PBEsol run on Co substituting for Al at the Σ3 (111)[1-10] symmetric tilt grain boundary in CsCl-type RuAl, one solute atom per 0.62 nm² (remark: not checked against measurements) finished: ΔE_seg for the lowest-energy segregation site, bulk RuAl substitutional reference (negative = attractive) = -0.24 eV
r²SCAN run on S substituting for Ru at the metastable form of the coincidence interface of RuAl(110) with O-terminated α-quartz SiO2(0001), substituting for Ru 0.7 Å from the interface plane, one solute atom per 1.26 nm², matched at 10:6 surface cells, rotated by 0°, SiO2 strained by 1.1% and -1% (remark: not checked against measurements; an idealized interface, with no sites tried inside the SiO2; the partner has distorted; the clean interface may be only metastable; a lower, rearranged form isn't counted; the host has moments that may be an artifact; the interface was relaxed in a higher electronic state; the solute relaxes over 1 Å off that site) finished: segregation energy relative to a substitutional site in bulk RuAl (negative = favorable segregation) = -2.49 eV
RPBE run on Co substituting for Al at the coincidence interface of RuAl(110) with Ti-terminated TiN(111), 1 solute per 1.64 nm², 13:21 surface unit cell match, twist angle 11.3°, TiN strain 1.7% and -1.2% (remark: not checked against measurements; an idealized interface, with no sites tried inside the TiN) finished: ΔE_seg for the lowest-energy segregation site, bulk RuAl substitutional reference (negative = attractive) = -0.43 eV